Formula, Case, Method, Remark, "Infrared intensity (per cell, field normal to the surface) [km/mol]"
a-SiO₂ with 4.1 surface OH sites per nm², "band of the antisymmetric C-H stretch of CH3 bonded to O (the lower in wavenumber of 2 such; one mode per cell) at the reacting site after the step O-H* + O-Hf(OMe)3* → (O)2Hf(OMe)2* + MeOH (earlier: Hf(OMe)4 monomer binds at O-H and loses OMe as MeOH), simulation cell of 1.5 nm²", rev-vdW-DF2, "not checked against measurements; one small patch, and a learned potential made the glass; the product may have lower forms", 0.6